Computed values

crystal & symmetry & case & functional & remark & result \\
\hline
hexagonal Na$_{3}$Bi & P6$_{3}$/mmc & valence-band holes & HSE06 + SOC & - & Seebeck coefficient at 900 K (doping 1e+19 per cm³) -15 μV/K \\
Ge$_{3}$TeSe$_{2}$ & P2$_{1}$/m & valence-band holes & r²SCAN + SOC & The undoped crystal's own electrons and holes change the coefficient by 10 μV/K or more up to 10¹⁸ per cm³ at 300 K, up to 10¹⁹ at 600 K and up to 10²⁰ at 900 K, and the second set's often at heavier doping and lower temperature too. Those values, of which some even have their sign reversed, hang on the gap, and on giving electrons and holes the same relaxation time. r2SCAN usually makes a gap too narrow. HSE06 gives these bands a gap of 0.42 eV & Seebeck coefficient at 900 K (doping 1e+19 per cm³) -58 μV/K \\
palladinite (PdO) & - & valence-band holes & HSE06 + SOC & - & Seebeck coefficient at 900 K (doping 1e+18 per cm³) 345 μV/K; Seebeck coefficient at 900 K (doping 1e+19 per cm³) 496 μV/K; Seebeck coefficient at 900 K (doping 1e+20 per cm³) 317 μV/K; Seebeck coefficient at 900 K (doping 1e+21 per cm³) 160 μV/K \\
Pt$_{3}$Sb & I4/mmm & valence-band holes & r²SCAN + SOC & The undoped crystal's own electrons and holes change the coefficient by 10 μV/K or more up to 10²¹ per cm³ at 300 K, up to 10²¹ at 600 K and up to 10²¹ at 900 K, and the second set's often at heavier doping and lower temperature too. Those values, of which some even have their sign reversed, hang on the overlap, and on giving electrons and holes the same relaxation time. HSE06 gives these bands no gap & Seebeck coefficient at 900 K (doping 1e+18 per cm³) -6 μV/K; Seebeck coefficient at 900 K (doping 1e+19 per cm³) -6 μV/K; Seebeck coefficient at 900 K (doping 1e+20 per cm³) -5 μV/K; Seebeck coefficient at 900 K (doping 1e+21 per cm³) 6 μV/K \\